When a surface Ti atom (bonded to 3 O and 3 N; 1.1 Å below the surface's top heavy atom; one of 12 alike) of (111)-oriented TiN with O on every N site of the next growth layer and H attached to one of every three such O atoms is calculated with r2SCAN on r2SCAN+rVV10 geometries (remark: an idealized termination), the ground-state QTAIM charge of Ti is 1.96 e and the net Bader charge of the core-ionized titanium atom, core-hole charge included is 1.58 e.

We ran DFT-r2SCAN on Ti on Au's site at the intrinsic stacking fault on (111) in Au [Fm-3m] and found that its net atomic charge of Ti from Bader analysis, site nearest the fault plane is 1.60 e, its d_NN(Ti), site closest to fault plane is 2.868 angstrom, its titanium Bader net charge away from the fault (bulk-like site) is 1.60 e, its nearest-neighbor distance of Ti far from the fault is 2.87 angstrom and its V_rel (far from the fault) is -1.5 Å3.

When a Ti atom (bonded to 4 N) of gaseous tetrakis(diethylamido)titanium (Ti(NEt2)4) (isolated molecule) is calculated with r2SCAN on r2SCAN+rVV10 geometries, the ground-state QTAIM charge of Ti is 2.03 e and the net Bader charge of the core-ionized titanium atom, core-hole charge included is 1.75 e.

When substitutional Ti on the Hf site next to interstitial O in m-hafnium oxide (charge 0, on the O site with 3 Hf at 2.04 to 2.14 Å, atom: Ti with 7 O at 1.89 to 2.38 Å, part of the defect) is calculated with DFT-r2SCAN, the Ti Bader charge q (ground state) is 2.31 e.

When Ti diffusion by exchange with a vacancy in rhenium [P63/mmc] (on Re's site, paired with a vacancy of Re) is calculated with DFT-r2SCAN, the Bader charge of Ti in the lowest-energy configuration is 1.37 e, the local magnetic moment on Ti in the most stable configuration is 0.0 μB, the ground-state relaxation volume is -3.0 Å3 and the minimum Ti-Re distance in the ground state is 2.62 angstrom.

We ran r2SCAN on r2SCAN+rVV10 geometries on a surface Ti atom (bonded to H and 8 Si, and to C of the adsorbate; level with the adsorbate-free surface's top heavy atom) beside intact adsorbed AlEt3 on bare C54-TiSi2(001) (coverage 0.64 per nm²) (remark: the thin slab distorts; the surface is metastable, as it has a lower form) and found that its ground-state QTAIM charge of Ti is 1.27 e and its net Bader charge of the core-ionized titanium atom, core-hole charge included is 0.87 e.

When a Ti atom (bonded to 5 N at 2.01 to 2.13 Å; in the electrode's outer plane) in a stack of TiN(001)/m-ZrO2(010)/TiN(001) stack is calculated with DFT-r2SCAN (remark: one small model of the interface; the stack has a lower, rebuilt form; the stack's own moments are left out), the ground-state QTAIM charge of Ti is 1.77 e.

We ran DFT-r2SCAN on a Ti atom (bonded to 5 O at 1.87 to 2.16 Å and 1 N at 2.04 Å; 3.2 Å from the defect's centre; 2.0 Å into the amorphous HfO2 from the electrode's outer plane) at Al on N's site (0.7 Å outside the electrode's outer plane) in a stack of a-HfO2 between two TiN(001) contacts (5.2 extra O/nm²) (remark: one small model of the interface; the stack has a lower, rebuilt form; includes a wider rearrangement of the stack; atoms move off their sites) and found that its ground-state QTAIM charge of Ti is 2.20 e and its electron gain Δn at the core-hole site (bands within ~1 eV of E_F) is 1.17.

When Ti diffusion by exchange with a vacancy in rhodium [Fm-3m] (on Rh's site, paired with a vacancy of Rh) is calculated with DFT-r2SCAN, the Bader charge of Ti in the lowest-energy configuration is 1.55 e, the local magnetic moment on Ti in the most stable configuration is 0.0 μB, the ground-state relaxation volume is -3.7 Å3 and the minimum Ti-Rh distance in the ground state is 2.67 angstrom.

When a Ti atom (bonded to 1 O at 2.32 Å, 3 Al at 2.73 to 3.07 Å and 4 Ti at 2.89 to 3.00 Å; 2.3 Å from the defect's centre; 0.3 Å outside the electrode's outer plane) at a C vacancy (2.0 Å into the electrode from the electrode's outer plane) in a stack of monoclinic HfO2(001) between Ti3AlC(001) electrodes is calculated with DFT-r2SCAN (remark: one small model of the interface; the stack's own moments are left out), the ground-state QTAIM charge of Ti is 0.73 e.

We ran r2SCAN (VASP) on substitutional Ti on the In site at the (111) intrinsic stacking fault in indium arsenide [F-43m] (charge +1) and found that its net atomic charge of Ti from Bader analysis, site nearest the fault plane is 1.5 e, its distance from Ti on the site closest to the fault plane to its nearest As neighbor is 2.494 angstrom, its Ti off-site displacement (site nearest the fault plane) is 0.01 angstrom, its titanium Bader net charge away from the fault (bulk-like site) is 1.5 e, its d_min(Ti–As) far from the fault is 2.498 angstrom and its off-site shift Δr(Ti) at a site remote from the fault is 0.00 angstrom.

We ran DFT-r2SCAN on titanium on the tantalum sublattice at the (0001) stacking fault in tantalum disilicide [P6222] (with a shift of 1/6[2-1-10]) and found that its net atomic charge of Ti from Bader analysis, site nearest the fault plane is 1.27 e, its d_NN(Ti), site closest to fault plane is 2.61 angstrom, its titanium Bader net charge away from the fault (bulk-like site) is 1.27 e, its nearest-neighbor distance of Ti far from the fault is 2.575 angstrom and its V_rel (far from the fault) is -1.2 Å3.

We ran r2SCAN (VASP) on Ti on Ru's site at the intrinsic stacking fault on (111) in Ru [Fm-3m] and found that its net atomic charge of Ti from Bader analysis, site nearest the fault plane is 1.4 e, its distance from Ti on the site closest to the fault plane to its nearest Ru neighbor is 2.644 angstrom, its Ti off-site displacement (site nearest the fault plane) is 0.01 angstrom, its titanium Bader net charge away from the fault (bulk-like site) is 1.4 e, its d_min(Ti–Ru) far from the fault is 2.704 angstrom and its off-site shift Δr(Ti) at a site remote from the fault is 0.00 angstrom.

We ran DFT-r2SCAN on a Ti atom (bonded to 1 O at 1.89 Å and 6 N at 2.05 to 2.34 Å; bonded to the added O; 2.1 Å into the electrode from the electrode's outer plane against the amorphous HfO2) at interstitial O (3.2 Å into the electrode from the electrode's outer plane against the amorphous HfO2) in a stack of metal-insulator-metal stack of amorphous HfO2 and amorphous SiO2 with TiN(001) electrodes (oxygen excess of 1.7 nm⁻²) (remark: one small model of the interface) and found that its ground-state QTAIM charge of Ti is 1.89 e.

When a Ti vacancy in tetragonal strontium titanate [I4/mcm] (charge -4, atom: Ti with 6 O at 1.78 to 2.05 Å, 3.9 Å from the defect) is calculated with DFT-r2SCAN, the Ti Bader charge q (ground state) is 2.24 e and the change in Ti Bader charge relative to the perfect crystal is -0.05 e.

When substitutional Sn on the Ti site in anatase (titanium dioxide) (charge 0, atom: Ti with 6 O at 1.90 to 2.01 Å, 3.8 Å from the defect) is calculated with DFT-r2SCAN, the Ti Bader charge q (ground state) is 2.33 e and the change in Ti Bader charge relative to the perfect crystal is 0.00 e.